Simulation summary

Within r2SCAN, the (001) surface of ZnHf2O5 (Cmcm) is found to have a surface formation energy of 1.09 J/m2. Within r2SCAN, cubic NiGa (100) (#198) (non-spin-polarized) is found to have a surface formation energy of 1.52 J/m2.